Computed values

Within r²SCAN+rVV10, a freestanding (1̄11)-oriented monoclinic HfO₂ (P21/c) thin film with a thickness of 6 cation layers (adsorbate-free, 1 Mg substituted for Hf and 1 O removed per 44 Å² cell, Mg at the film center) (remark: not checked against measurements) is found to have a mean Mg ECoN of 5.8, an average bond length d_avg at the Mg site of 2.122 angstrom, a mean Mg Bader charge of 1.70 e, a shortest Mg–V_O distance of 2.19 angstrom and an average change in the vectors between bonded atoms far from any dopant of 0.04 angstrom.